First-principles data

| Formula | Case | Functional | Remark | Quadrupole coupling C_Q of ¹⁷O [MHz] |
|---|---|---|---|---|
| amorphous InGaZnO4 cooled from the melt at 3 K/ps | O atom (bonded to 1 In and 3 Zn; 2.88 Å from the defect) at interstitial H (charge -1; as a hydroxyl; nearest metals Zn at 2.2 Å, In at 2.6 Å, Ga at 2.6 Å, In at 2.7 Å and In at 2.8 Å) | LAK on r2SCAN geometries | such values missed their lab check; a learned potential made the glass; metals trap two of the electrons, and in HSE06 such forms are almost never as stable as charge +1; includes a lasting rearrangement of the glass | 1.41 |